Simulation summary

Within r2SCAN, a lithium-for-beryllium substitution (LiBe) in beryllium diphosphide in P4$_1$2$_1$2 (1 of 16 replaced) (remark: doubtful) is found to have a net spin moment of the cell of 0.333 μB and a largest spin moment on one atom of 0.049 μB. A tin-for-arsenic substitution (SnAs) (site 1 of 3) in AlGaBAs$_3$ in Cm (1 of 18 replaced) was studied in PBEsol (remark: doubtful), where its net spin moment of the cell equals 0.333 μB and its largest spin moment on one atom equals 0.026 μB.